[CCSD(T)//ωB97X-D3(BJ)] the gas-phase oxidative addition Ru(CH2CHCH2)2 + H2 → RuH2(CH2CHCH2)2 (remark: the same calculation in ωB97M-V missed its lab check on activation energies; its basis overbinds saddles with such heavy atoms, so the barrier is probably too low): ΔHTS (298 K, singlet, step 2 of 2, vs. separated reactants) = -74.2 kJ/mol
[LAK on r2SCAN geometries] amorphous phase of In-Ga-Zn-O with 3:2:1 cation stoichiometry, O atom (bonded to 1 In and 2 Ga; 3.28 Å from the defect) at interstitial H (charge +1; as a hydroxyl; nearest metals Zn at 2.4 Å, Ga at 2.5 Å, In at 2.6 Å, In at 2.9 Å and Ga at 3.0 Å) (remark: such values missed their lab check; a learned potential made the glass): ¹⁷O quadrupolar coupling constant C_Q = 5.12 MHz
[PBE0-D3(BJ)//ωB97X-D3(BJ)] gas-phase dissociative ionization e⁻ + nBuSH → nPr⁺ (rearranged) + CH2SH + 2 e⁻, parent molecule: 1-butanethiol (remark: not checked against measurements): minimum energy thermochemically required for the reaction at 0 K = 10.57 eV
[PBEsol] anatase phase of TiO2, I41/amd film in (001) orientation, strained +1% along both in-plane directions (remark: not checked against measurements): ω_min of the optical phonons at Γ (24-atom cell, nonanalytic term excluded) = 64 cm⁻¹, frequency of the hardest optical Γ mode in the 24-atom cell with no LO-TO correction = 788 cm⁻¹
[r2SCAN+rVV10] wurtzite-type AlN with magnesium substituted on 25% and hafnium on 25% of the cation sites, no applied stress, one SQS realization with cell contents Al24Mg12Hf12N48, uniformly poled (one domain) (remark: this method missed its lab check; uncertain, as one strain is very soft): d33 = 48.6 pm/V, d31 = -16.8 pm/V, d15 = -2.5 pm/V
[DD-PBE0 on HSE06 geometries] zinc-blende Si0.5Ge0.5, P substituting for Ge paired with a Si vacancy defect, an ordered alloy, charge -1, spin 1, about C3v symmetry, nucleus: P with 3 Si at 2.30 Å, part of the defect, 3.72 Å from the atom with the most spin (remark: the ground state is unsure; the isotropic part lacks core polarization): isotropic component of the phosphorus-31 hyperfine tensor = -7.53 MHz, ³¹P anisotropic hyperfine coupling constant b (A∥ = a + 2b) = -0.20 MHz
[PBEsol ΔSCF on r2SCAN+rVV10 geometries] non-crystalline InGaZnO4 carrying 6.9 OH per nm² of surface, Si atom (bonded to 3 Cl and Si) of intact adsorbed Si2Cl6, at a coverage of 0.86/nm² (remark: its lab check passed, but had no case like this; one small patch, and a learned potential made the glass; the surface is metastable, as it has a lower form; at best metastable, as a reacted form is lower; a bond of the surface opens): Si 2p3/2 binding energy (referenced to the vacuum level of the adsorbate-free surface, calibrated to one measured line) = 106.98 eV
[r2SCAN+rVV10//rev-vdW-DF2] *CH3CH2C(O)CHCCHCH + *O → *CH3CH2C(O)CHCCHC + *OH on Ir(211) (remark: not checked against measurements): ΔE of reaction with adsorbates at infinite separation = -0.10 eV
[r²SCAN] amorphous Ga-Zn mixed oxide with a molar Ga-to-Zn ratio of 1:1, Zn atom (bonded to 4 O; 3.39 Å from the defect) at interstitial H (charge -1; as H on metal; nearest metals Ga at 1.6 Å, Ga at 2.2 Å, Ga at 3.0 Å, Zn at 3.1 Å and Zn at 3.3 Å) (remark: such values missed their lab check; a learned potential made the glass; usually not the lowest form at this charge): ⁶⁷Zn quadrupole coupling constant (C_Q) = -22.1 MHz, ηQ = 0.43
[HSE06] orthorhombic NbNiTe5 (niobium nickel telluride) [Cmcm, no. 63], relaxed using the r2SCAN functional, a the shortest axis and c the longest (remark: without dispersion, so weakly bound layers or chains may lie too far apart): specific Sharvin conductance, (001) plane = 0.194 ×10¹⁵ S/m², specific Sharvin conductance, (100) plane = 0.281 ×10¹⁵ S/m², specific Sharvin conductance, (010) plane = 0.0588 ×10¹⁵ S/m², specific Sharvin conductance, (110) plane = 0.272 ×10¹⁵ S/m², specific Sharvin conductance, (101) plane = 0.278 ×10¹⁵ S/m², specific Sharvin conductance, (011) plane = 0.137 ×10¹⁵ S/m²
[HSE06 on r2SCAN geometries] amorphous In-Ga mixed oxide with a molar In-to-Ga ratio of 3:1, O atom (neighbours Ga at 1.89 Å (which has 3 O), In at 2.17 Å (5 O), In at 2.24 Å (6 O), In at 2.26 Å (6 O); 2.8 Å from the defect) at an O vacancy (charge +1; the missing O was bonded to 2 In and 2 Ga; nearest metals Ga at 1.8 Å, Ga at 2.2 Å, In at 2.5 Å, In at 2.6 Å and In at 3.6 Å) (remark: a learned potential made the glass; it may ionize in a larger cell; this form is never the stable one in HSE06): local s spin magnetization inside the PAW sphere = 0.007 electrons, p spin population ρp inside the atom's PAW sphere = 0.035 electrons
[rev-vdW-DF2] surface reaction cyclo[C(CC)CCC(CH3)(O)CHCH](a) → CH3C(O)CHCHC(CC)CC(a) on the Ru(10-11) facet: breaking C–C bond length in the transition state = 2.05 angstrom, imaginary frequency of the transition state (magnitude, rigid slab) = 267 cm⁻¹, net atomic Bader charges summed over the adsorbate in the transition state = -1.90 e, zero-point energy contribution to the forward activation barrier = -0.04 eV
[RPBE] interstitial N segregated to the RuAl(110)/WC-structured TaN(0001) interface with Ta termination of the TaN, one impurity atom per 1.51 nm², near-coincidence match of 6:10 surface cells, in-plane rotation 24.7°, misfit accommodated by straining TaN 1.6% and -0.5% (remark: not checked against measurements; an idealized interface, with no sites tried inside the TaN): minimum segregation energy over all sites, referenced to an interstitial site in bulk RuAl (negative = attractive) = -1.52 eV
[RPBE//rev-vdW-DF2] SiClN(CH3)2* → N(CH3)2* + SiCl* on the Si-terminated (10-11) surface of hexagonal MoSi2 (remark: not checked against measurements): ΔE of reaction with adsorbates at infinite separation = -0.20 eV
[PBEsol on r2SCAN+rVV10 geometries] polar o-phase (Pca21) HfO2 (111) film with 5 layers of metal ions and vacuum on both sides, ε_biaxial = +1.5%, bare slab, polar axis ∥ [001] (remark: not checked against measurements; includes the effect of the field from its faces' net charge): surface excess energy per unit area, averaged over both sides and referenced to the equally strained crystal = 1.452 J/m², energy with respect to strain-free monoclinic bulk (P21/c) = 496.3 meV per cation
[PBEsol on HSE06 geometries] 4H-SiC [P63mc], interstitial F next to interstitial F, 4H polytype, charge -1, spin 1/2, about Cs symmetry, nucleus: Si with 4 C at 1.85 to 1.89 Å, 4.36 Å from the atom with the most spin, mean of 2 alike (remark: this charge is never the stable one; the isotropic part lacks core polarization): A_iso(²⁹Si) = -18.3 MHz, anisotropic ²⁹Si hyperfine constant b (A∥ = a + 2b) = -2.32 MHz
[ωB97M-V//ωB97X-D3(BJ)] gas-phase release of a singly charged fluorine cation from ZnHF⁺ to form ZnH (remark: not checked against measurements): E_diss at 0 K = 10.65 eV
[r2SCAN+rVV10] one Y atom on substrate-free graphene with a complex of one C vacancy and 3 N substitutionals on its rim sites, at the relaxed adatom position: QB(Y) = 1.51 e, Hirshfeld spin moment of Y = 0.70 Bohr magnetons, total magnetic moment = 0.94 Bohr magnetons, shortest Y-N distance = 2.17 angstrom
[LDA] tetragonal (P42/nmc) Hf0.5Zr0.5O2 with Si on 6.25% of the cation sites, clamped to the polar phase's (001) plane at -1% biaxial strain, in its own lowest orientation, one quasi-random Hf15Zr15Si2O64 cell (remark: the same calculation in r2SCAN+rVV10 missed its lab check; the monoclinic phase is strongly distorted; the tetragonal cell is distorted, and is tetragonal only on average): energy relative to the monoclinic film = -7.5 meV per formula unit
[RPBE-D3//r2SCAN+rVV10] BuOH adsorbed on dried amorphous SiO2, with strained, exposed Si and 1.4 free OH per nm², intact molecule, surface coverage 0.69 nm^-2 (remark: the same calculation in r2SCAN+rVV10 missed its lab check; one small patch, and a learned potential made the glass; the surface is metastable, as it has a lower form): adsorption energy (negative if bound) = -1.37 eV
[r2SCAN ΔSCF] amorphous In-Ga mixed oxide with a molar In-to-Ga ratio of 1:5, Ga atom (neighbours O at 1.88, 1.88, 1.93 and 1.97 Å; H at 1.69 Å; nearest metal Ga at 2.79 Å; 1.69 Å from the defect) at interstitial H (charge -1; as H on metal; nearest metals Ga at 1.7 Å, Ga at 1.8 Å, Ga at 2.3 Å, Ga at 2.8 Å and In at 3.3 Å) (remark: not checked against measurements; a learned potential made the glass; usually not the lowest form at this charge; without the cell's charged background, about 0.2 eV higher per unit of positive charge): Ga 2p core-level shift (CLS) from the mean Ga binding energy in the pristine film = -0.43 eV
[r2SCAN+rVV10] clean InP(001)-2×4 with mixed dimers, neutral Si atom on In's site, 2.77 nm² cell: avg. Si-host bond length (top atomic layer) = 2.52 angstrom, mean length of the Si atom's bonds to the host (in the second atomic layer (a fourfold site next to one cation)) = 2.44 Å, mean length of the Si atom's bonds to the host (in the second atomic layer (a fourfold site next to two cations)) = 2.53 Å, mean length of the Si atom's bonds to the host (in the second atomic layer (a threefold site next to one cation)) = 2.44 Å, mean length of the Si atom's bonds to the host (in the fourth atomic layer) = 2.28 Å, d_avg of the Si–host bonds with Si in atomic layer 6 = 2.29 angstrom
[r²SCAN] wurtzite AlN [P63mc], Mg on Al's site next to a vacancy of Al, in its lowest form at each charge (remark: the spin is unsure; not checked against measurements): lowest eigenvalue of the elastic dipole tensor in charge state 0 (positive for lattice expansion) = 10.6 eV, P2 (q = 0), elastic dipole tensor eigenvalue with P1 ≤ P2 ≤ P3 (positive for expansion) = 15.1 eV, elastic dipole tensor, max. principal value (q = 0, > 0 for expansion) = 15.2 eV
[LAK on r2SCAN geometries] amorphous phase of In-Ga-Zn-O with 1:1:2 cation stoichiometry, O atom (bonded to 1 In, 1 Ga and 1 Zn; 3.93 Å from the defect) at interstitial H (charge -1; as a hydroxyl; nearest metals Zn at 2.6 Å, Zn at 2.6 Å, Ga at 2.6 Å, Ga at 2.6 Å and In at 2.9 Å) (remark: such values missed their lab check; a learned potential made the glass; metals trap two of the electrons, and in HSE06 such forms are almost never as stable as charge +1; includes a lasting rearrangement of the glass; the sign means little, as η is near 1): ¹⁷O quadrupolar coupling constant C_Q = -3.28 MHz